DFT results

[linear response in r²SCAN] Hf₃Sc (P6₃/mmc, no. 194): total EPC strength = 0.36
[linear response in r²SCAN] Al₂OTi₃ (P4₁32, no. 213): total EPC strength = 0.33
[linear response in r²SCAN] Ca₃PdSi₃ (C2/m, no. 12), spin-orbit: if heavy: total EPC strength = 0.34
[linear response in r²SCAN] rocksalt CTi (Fm3̄m, no. 225), spin-orbit: if heavy: total EPC strength = 0.21
[linear response in r²SCAN] AsS₃Sc₄ (R3̄m, no. 166), spin-orbit: if heavy: total EPC strength = 0.56
[linear response in r²SCAN] InNTi₂ MAX phase, spin-orbit: if heavy: total EPC strength = 0.45
[linear response in r²SCAN] Al₈BC₅ (Cm, no. 8): total EPC strength = 0.34
[linear response in r²SCAN] Al₃LaNi₂ (Cmcm, no. 63): total EPC strength = 0.23
[linear response in r²SCAN] C14 Ru₂Sc: total EPC strength = 0.87
[linear response in r²SCAN] Hf₂N₂Ti (C2/m, no. 12): total EPC strength = 0.43
[linear response in r²SCAN] BaIn₃Pd₂ (P6/mmm, no. 191), spin-orbit: if heavy: total EPC strength = 0.83
[linear response in r²SCAN] Sc3AlC4 (Immm): total EPC strength = 0.29
[linear response in r²SCAN] Bi₅Sc₆Te (C2/m, no. 12): total EPC strength = 0.14
[linear response in r²SCAN] SrCaAl4 (F-43m): total EPC strength = 0.40
[linear response in r²SCAN] skutterudite NiP₃: total EPC strength = 0.57
[linear response in r²SCAN] Ba₆Pt₂Rh (Pnnm, no. 58): total EPC strength = 0.187
[linear response in r²SCAN] Ge₂Sc₂Tc (P4/mbm, no. 127): total EPC strength = 0.64
[linear response in r²SCAN] DyGeIr (Pnma, no. 62): total EPC strength = 0.38
[linear response in r²SCAN] CsCl-type RuSi (Pm-3m): total EPC strength = 0.15
[linear response in r²SCAN] SbSc₃Se₂ (P3̄m1, no. 164): total EPC strength = 0.53
[linear response in r²SCAN] CGaV₃ (Cmcm, no. 63): total EPC strength = 0.51
[linear response in r²SCAN] ZrCu4Ag (F-43m): total EPC strength = 0.50
[linear response in r²SCAN] GaMg₃Sr (P2₁/m, no. 11): total EPC strength = 0.33
[linear response in r²SCAN] Pr2Ni2Cd (P4/mbm): total EPC strength = 0.47